Simulation summary

When CoCuAl2 (Cmme) (+1.5% biaxial strain in the (001) plane) is calculated with PBE, the volume is 12.8 Å³/atom.
When SnGe (R3m) (+1% biaxial strain in the (0001) plane) is calculated with PBEsol, the density of states within about 0.2 eV of the Fermi level is 0.127 states/eV per atom, the energy relative to the unstrained cell is 1.626 meV/atom and the mean in-plane stress, positive in tension is 0.952 GPa.